Formula & Symmetry & Theory & Result \\
\hline
tetragonal MgNi$_{7}$As$_{2}$ & I4/mmm & r2SCAN & bare plasma frequency ω$_{pl}$ 3.64 eV; rms band velocity at the Fermi level 4.07 ×10⁵ m/s; ρλ 16.6 ×10⁻¹⁶ Ω m²; minimum plasma energy ħω_p 3.55 eV; Drude plasma energy (maximum over directions) 3.81 eV; resistivity × MFP along the best axis 15.6 ×10⁻¹⁶ Ω m² \\
Sr2AgZn & Fm-3m & r2SCAN & bare plasma frequency ω$_{pl}$ 5.10 eV; rms band velocity at the Fermi level 5.88 ×10⁵ m/s; ρλ 12.1 ×10⁻¹⁶ Ω m² \\
tetragonal La$_{2}$TiPt$_{3}$Ga$_{4}$ & P-4m2 & r2SCAN & bare plasma frequency ω$_{pl}$ 3.89 eV; rms band velocity at the Fermi level 4.29 ×10⁵ m/s; ρλ 15.0 ×10⁻¹⁶ Ω m²; minimum plasma energy ħω_p 2.96 eV; Drude plasma energy (maximum over directions) 4.27 eV; resistivity × MFP along the best axis 13.1 ×10⁻¹⁶ Ω m² \\
monoclinic Mg$_{17}$Zn$_{11}$Al & Cm & r2SCAN & bare plasma frequency ω$_{pl}$ 4.05 eV; rms band velocity at the Fermi level 5.57 ×10⁵ m/s; ρλ 18.3 ×10⁻¹⁶ Ω m²; minimum plasma energy ħω_p 3.98 eV; Drude plasma energy (maximum over directions) 4.11 eV; resistivity × MFP along the best axis 17.7 ×10⁻¹⁶ Ω m² \\
SmCu4Ag & F-43m & r2SCAN & bare plasma frequency ω$_{pl}$ 3.22 eV; rms band velocity at the Fermi level 3.62 ×10⁵ m/s; ρλ 20.3 ×10⁻¹⁶ Ω m² \\
hexagonal CaZnSi & P6$_{3}$/mmc & r2SCAN & bare plasma frequency ω$_{pl}$ 2.72 eV; rms band velocity at the Fermi level 4.72 ×10⁵ m/s; ρλ 34.1 ×10⁻¹⁶ Ω m²; minimum plasma energy ħω_p 2.33 eV; Drude plasma energy (maximum over directions) 2.90 eV; resistivity × MFP along the best axis 32.3 ×10⁻¹⁶ Ω m² \\
hexagonal SrZnGe & P-6m2 & r2SCAN & bare plasma frequency ω$_{pl}$ 2.71 eV; rms band velocity at the Fermi level 4.44 ×10⁵ m/s; ρλ 35.0 ×10⁻¹⁶ Ω m²; minimum plasma energy ħω_p 1.85 eV; Drude plasma energy (maximum over directions) 3.05 eV; resistivity × MFP along the best axis 29.9 ×10⁻¹⁶ Ω m² \\
monoclinic Cu$_{3}$AuZn$_{2}$ & C2/c & r2SCAN & bare plasma frequency ω$_{pl}$ 7.50 eV; rms band velocity at the Fermi level 9.72 ×10⁵ m/s; ρλ 8.89 ×10⁻¹⁶ Ω m²; minimum plasma energy ħω_p 7.33 eV; Drude plasma energy (maximum over directions) 7.64 eV; resistivity × MFP along the best axis 8.42 ×10⁻¹⁶ Ω m² \\
IS4U & P-1, #2 & r²SCAN+rVV10 & bare plasma frequency ω$_{pl}$ 0.86 eV; rms band velocity at the Fermi level 1.87 ×10⁵ m/s; ρλ 146 ×10⁻¹⁶ Ω m²; minimum plasma energy ħω_p 0.13 eV; Drude plasma energy (maximum over directions) 1.20 eV; resistivity × MFP along the best axis 80.4 ×10⁻¹⁶ Ω m² \\
tetragonal ScZr$_{6}$In & P4/mmm & r2SCAN & bare plasma frequency ω$_{pl}$ 2.67 eV; rms band velocity at the Fermi level 2.45 ×10⁵ m/s; ρλ 18.5 ×10⁻¹⁶ Ω m²; minimum plasma energy ħω_p 2.23 eV; Drude plasma energy (maximum over directions) 2.87 eV; resistivity × MFP along the best axis 15.7 ×10⁻¹⁶ Ω m² \\
monoclinic Dy$_{2}$Rh$_{3}$Si$_{5}$ & C2/c & r2SCAN & bare plasma frequency ω$_{pl}$ 2.22 eV; rms band velocity at the Fermi level 2.77 ×10⁵ m/s; ρλ 32.8 ×10⁻¹⁶ Ω m²; minimum plasma energy ħω_p 2.11 eV; Drude plasma energy (maximum over directions) 2.37 eV; resistivity × MFP along the best axis 27.5 ×10⁻¹⁶ Ω m² \\
Chevrel-phase PrMo$_{6}$S$_{8}$ & - & r2SCAN & bare plasma frequency ω$_{pl}$ 1.41 eV; rms band velocity at the Fermi level 1.87 ×10⁵ m/s; ρλ 47.9 ×10⁻¹⁶ Ω m²; minimum plasma energy ħω_p 1.08 eV; Drude plasma energy (maximum over directions) 1.91 eV; resistivity × MFP along the best axis 25.3 ×10⁻¹⁶ Ω m² \\